aqueous [Ru(OH)3(H2O)3] (octahedral, doublet) was studied in B3LYP-D4/C-PCM with no outer waters, where its smallest Ru–O bond length to a hydroxido ligand equals 1.953 Å, its d_max(Ru–OH) equals 2.038 Å, its distance from Ru to the nearest coordinated water oxygen equals 2.167 Å and its greatest ruthenium–oxygen bond length to an aqua ligand equals 2.194 Å.